DFT results

vacancy-ordered double perovskite K2PdCl6; an optimally tuned hybrid with spin-orbit coupling; theoretical band gap 3.28 eV
rubidium iron oxide (Rb2FeO3) [Cmcm]; r2SCAN+U; mass per unit volume 4.50 g/cm3; E_hull (compound itself excluded from the hull) 21 meV/atom
RbLuSeBr2 [Pnma]; r2SCAN+rVV10; volume 31.6 Å³ per atom
radium lanthanum rhenium oxide (Ra2LaReO6) [Fm-3m]; HSE06 hybrid DFT; volume 16.3 Å³ per atom
KAu2H7 [C2]; r2SCAN meta-GGA; mass per unit volume 4.52 g/cm3; E_hull (compound itself excluded from the hull) 188 meV/atom; cohesive energy 2.34 eV atom⁻¹
NaMnPO4·H2O [Pmn2_1]; r2SCAN+U+rVV10; mass per unit volume 3.06 g/cm3
VF2 [Pbca]; r2SCAN+U+rVV10; net magnetization 0.00 μ_B/atom
tin vanadium fluoride (SnVF8) [C2/m]; r2SCAN+rVV10; ΔH_f -2.89 eV atom⁻¹
niobium cobalt germanide (NbCoGe) [Pnma]; r2SCAN meta-GGA; mass per unit volume 8.92 g/cm3; E_hull (compound itself excluded from the hull) 93 meV/atom; cohesive energy 5.43 eV atom⁻¹; DOS at E_F 0.27 per eV per atom
Sc3AlN4 [Cmmm]; r2SCAN meta-GGA; mass per unit volume 4.25 g/cm3; E_hull (compound itself excluded from the hull) 142 meV/atom; cohesive energy 6.25 eV atom⁻¹
Ce-Co-Zn compound CeCoZn [Pnma]; r2SCAN meta-GGA; mass per unit volume 8.43 g/cm3; cohesive energy 3.57 eV atom⁻¹; DOS at E_F 0.81 per eV per atom
PtAl3 [Cmcm]; r2SCAN meta-GGA; volume 16.8 Å³ per atom